Compound & Case & Method & Remark & ¹⁷O quadrupolar coupling constant C_Q [MHz] \\
\hline
InGaZnO4 in the amorphous phase & O atom (bonded to 1 Ga and 2 Zn; to 1 Ga and 3 Zn without the defect; 2.64 Å from the defect) at an O vacancy holding one H (charge +1; as H on metal; the missing O was bonded to 1 In, 1 Ga and 1 Zn; nearest metals Ga at 1.8 Å, Zn at 2.1 Å, In at 2.4 Å, Zn at 3.0 Å and Ga at 3.5 Å) & LAK on r2SCAN geometries & such values missed their lab check; a learned potential made the glass; includes a lasting rearrangement of the glass & 3.50 \\